La on Cu's site in amorphous Cu50Zr50, mean over sites | RPBE on r2SCAN geometries (remark: not checked against measurements; a learned potential made the glass; only 1 site gave a value; sites were chosen for an easy hop of the host's atom) | migration barrier into a neighboring Cu vacancy: 0.11 eV
α-cristobalite SiO2(101) with 4.9 single silanols per nm², Cl atom (in ClCrO2; bonded to Cr) of the adsorbed product of the step O-H* + CrO2Cl2 → O-CrO2Cl* + HCl, coverage 0.61 per nm² | r2SCAN on r2SCAN+rVV10 geometries (remark: the product may have lower forms) | Bader effective charge of chlorine in the ground state: -0.38 e
activated complex in the gas-phase protolytic reaction between SiH3Br and H2 that yields SiH4 and HBr, reaction path with 2S+1 = 1 | ωB97X-D3(BJ) | imaginary frequency ν‡ (absolute value): 848 cm-1 | bond length d_Si–H of the additional bond between the two reacting species: 1.81 angstrom | Mayer bond index of the additional Si–H bond joining the two reactants: 0.24 | Hirshfeld partial charge summed over the first reactant's atoms: -0.12 e
elementary step CH2CHCHCO* → CH2CCHCO* + H* at the Al/Ru-terminated (110) surface of RuAl | rev-vdW-DF2 (remark: this method missed its lab check) | E_TS − E_IS, with the adsorbed reactant as initial state: 0.68 eV | transition-state energy relative to the gas-phase reactant: -2.15 eV
layered hexagonal ZnO doped with 25 cat% Ca, held flat, in-plane lattice fixed to that of wurtzite (0001) at -3% biaxial strain, one Zn36Ca12O48 special quasirandom structure | HSE06 on r2SCAN+rVV10 geometries (remark: this method missed its lab check) | calculated E_gap (counting any defect levels): 2.95 eV
amorphous In-Zn oxide (In:Zn = 1:1), Zn atom (bonded to 4 O; 3.69 Å from the defect) at an O vacancy with one H 2.2 Å away (charge -1; as H on metal; the missing O was bonded to 2 In and 1 Zn; the metals nearest to the vacant site are In at 1.6 Å, In at 1.8 Å, Zn at 2.3 Å, In at 3.2 Å and In at 3.3 Å) | DFT (r2SCAN) (remark: not checked against measurements; a learned potential made the glass; the structure isn't a minimum in HSE06; it may ionize in a larger cell; metals trap two of the electrons, and in HSE06 such forms are almost never as stable as charge +1; without the cell's charged background, about 0.2 eV higher per unit of positive charge; with the core hole its sign may differ) | initial-state Zn 1s core-level binding energy shift relative to the Zn average in the defect-free film: 0.07 eV | ΔE_B(Zn 1s, initial state) with respect to the same site in the defect-free cell: 0.11 eV
isolated slab with 5 metal-atom layers built from bulk P42/nmc Hf0.5Zr0.5O2 in the (101) orientation, orientation given in the axes of a 3.6 × 3.6 × 5.2 Å cell, Hf planes alternating with Zr planes, 1 H2O per surface, in-plane cell area 45 Å² | PBEsol on r2SCAN+rVV10 geometries (remark: the same calculation in r2SCAN+rVV10 missed its lab check; the bare film is only metastable) | [E(slab + n H2O) − E(bare slab) − n E(H2O)]/n: -1.670 eV
bare Pt(111), surface Pt atom (bonded to 9 Pt, and to C of the adsorbate; 0.1 Å above the adsorbate-free surface's top heavy atom) beside the adsorbed product of the step OMe* → H2C=O* + H* (earlier: OMe is adsorbed alone), coverage 0.94 per nm² | PBEsol ΔSCF on r2SCAN+rVV10 geometries (remark: the program warned about the relaxation's electronic state; the product may have lower forms) | E_B(Pt 4f7/2) (E_F = 0, calibrated to one experimental line): 71.35 eV | Pt 4f7/2 relative binding energy (substrate line set to zero): 0.29 eV
product complex of the vapor-phase ligand redistribution GaF3 + SiH(CH3)3 → GaHF2 + SiF(CH3)3, 2S+1 = 1 | ωB97M-V//ωB97X-D3(BJ) (remark: not checked against measurements) | ΔH(298 K) relative to separated reactants: -174.7 kJ mol⁻¹
indium gallium zinc oxide (ZnInGaO4) (R3m, No. 160), O-site As (As_{O}), ordered supercell, O site with 1 Ga + 3 Zn neighbours, neutral, 1 unpaired electron, 1×10²⁰ cm⁻³, 300 K, RTA | HSE06 (partly with r2SCAN force constants) + T-matrix and Boltzmann transport (remark: the same calculation in r2SCAN missed its lab check; leaves out scattering by the defect's spin or reorientation; the real, disordered material conducts heat much less well) | cut-off frequency below which phonon modes account for 50% of the lattice heat conduction: 1.3 THz | phonon mean-free-path threshold below which 50% of heat conduction occurs: 180 nm
niobium mononitride (NbN) (P-6m2, No. 187), Ni at an interstitial site (Ni_{i}) | optB86b-vdW on r2SCAN geometries (remark: not checked against measurements) | E_sol(Ni) vs. bulk Ni: 5.78 eV
Pca2₁ Hf0.25Zr0.75O2 with 6.25% Al on cation sites, compensated by vacancies on 1.56% of O sites, stress-free, one Zr23Hf7Al2O63 SQS, monodomain, 1 = long axis, 3 = polarization direction with fluorite as the nonpolar reference | DFT (r2SCAN) (remark: not checked against measurements) | elastic stiffness C44: 70 GPa | elastic stiffness C55: 51 GPa | elastic stiffness C66: 91 GPa
a-Ga-Zn-O (cation ratio Ga:Zn = 1:5), O atom (of a hydroxyl; neighbours Zn at 2.00 Å (which has 3 O), Zn at 2.10 Å (4 O), Zn at 2.20 Å (5 O); H at 0.990 Å; 0.99 Å from the defect) at interstitial H (charge -1; as a hydroxyl; nearest metals Zn at 2.3 Å, Zn at 2.4 Å, Zn at 2.6 Å, Ga at 2.6 Å and Zn at 2.6 Å) | HSE06 ΔSCF on r2SCAN geometries (remark: a learned potential made the glass; metals trap two of the electrons, and in HSE06 such forms are almost never as stable as charge +1; includes a lasting rearrangement of the glass; without the cell's charged background, about 0.2 eV higher per unit of positive charge) | ΔBE(O 1s) relative to the O mean in the defect-free film: 0.72 eV
aqueous cleavage of the Si-C bond of SiF3-CH=CH2 (a cluster model of a low-k film, as made or after a plasma) by water, neat H₂O, associative path, 3 added explicit H₂O | DLPNO-CCSD(T)/CBS//B3LYP-D4 plus ωB97M-V/SMD solvation (remark: this method missed its lab check) | activation free energy at 25 °C (largest rise from the reactants or any earlier minimum): 134.1 kJ mol⁻¹ | common logarithm of the transition-state theory (TST) rate per bond per second in pure water at 25 °C: -10.7
bare CoSi2(111), ending in a Si-Co-Si trilayer, ordered monolayer of the thiol C18H38S (R-SH → RS* + ½ H2, R = octadecyl), 4.1 molecules per nm², 2 per cell | optB88-vdW on rev-vdW-DF2 geometries (remark: not checked against measurements) | reaction energy per molecule relative to the uncoated surface and gas-phase molecules (negative = favorable): -3.33 eV
iron monoaluminide (FeAl) (Pm-3m, No. 221), tensile axis ∥ [111], all other σ_ij = 0 | DFT (r2SCAN) (remark: a lower, probably false magnetic state was set aside; run without spin, though a magnetic state lies lower at the highest stress) | bond distance r_Fe–Al (bond with the largest elongation, ε_tensile = 0%): 2.459 angstrom | bond distance r_Fe–Al (bond with the largest elongation, ε_tensile = 1%): 2.484 angstrom | bond distance r_Fe–Al (bond with the largest elongation, ε_tensile = 2.5%): 2.521 angstrom | bond distance r_Fe–Al (bond with the largest elongation, ε_tensile = 5%): 2.582 angstrom | bond distance r_Fe–Al (bond with the largest elongation, ε_tensile = 7.5%): 2.644 angstrom | bond distance r_Fe–Al (bond with the largest elongation, ε_tensile = 10%): 2.705 angstrom